Simulation summary

formula, symmetry, theory, remark, net magnetic moment μ [μB/atom]
Rb2ZrSe3, Cmcm, DFT-PBE, -, 0.00
orthorhombic LuRu₂B₆, Immm, DFT-PBE, -, 0.00
monoclinic CuFeF₄, C2/m, r²SCAN+U, -, 0.00
PbCdOCl2, P21/c, DFT-r2SCAN, -, 0.00
tetragonal Ta₂Os₅IrB, P4/nmm, DFT-r2SCAN, -, 0.00
rhombohedral Pr₂(O₂)₃, R3̄c, DFT-r2SCAN, 4f moments left out, 0.00
orthorhombic Na₂CuN, Pnma, DFT-HSE06, -, 0.00
orthorhombic HgCdAsBr, Pmma, r²SCAN+rVV10, -, 0.00
trigonal LiLu₂CuTe₄, P3m1, r²SCAN+rVV10, -, 0.00
BaOs2Ge2, I4/mmm, r²SCAN+rVV10, -, 0.00
tetragonal Mg₂TiRh₅B₂, P4/mbm, DFT-r2SCAN, -, 0.00
In2ZrF6, C2/c, DFT-PBE, -, 0.00
KDy2NiO5, Pnma, DFT-r2SCAN, 4f moments left out; the magnetic order is undecided, 0.11
triclinic Ga₅Al₇O₁₈, P1, DFT-r2SCAN, -, 0.00
tetragonal YThFe₄Ge₄, P4/mmm, DFT-PBEsol, -, 0.00
tetragonal Ca₂La₂O₃Te₂, I4/mmm, DFT-r2SCAN, -, 0.00
monoclinic TlY₂Cl₇, Cm, DFT-HSE06, -, 0.00
tetragonal Rb₂HgPdCl₆, I4/m, r²SCAN+rVV10, -, 0.00
tetragonal YOs₄B₄, P4₂/nmc, DFT-r2SCAN, -, 0.00
tetragonal PdHg, I4₁/amd, DFT-r2SCAN, -, 0.00
tetragonal RbYbLuF₆, I4mm, DFT-r2SCAN, the magnetic order is undecided, 0.02
triclinic P₃N₅H₄Br₆, P1, r²SCAN+D4, -, 0.00
NiInGaS4, P3m1, DFT-r2SCAN, the magnetic order is undecided, 0.00
Cs2LaLuO4, C2/m, DFT-r2SCAN, -, 0.00